* amorphous InGaZnO4 of low density (5.53 g/cm³), In atom (bonded to 5 O at 2.06 to 2.32 Å), defect-free, quenched sample 5: r²SCAN (remark: such values missed their lab check, which had only other elements; a learned potential made the glass) quadrupole coupling constant C_Q of ¹¹⁵In 235 MHz, electric-field-gradient (EFG) asymmetry η 0.88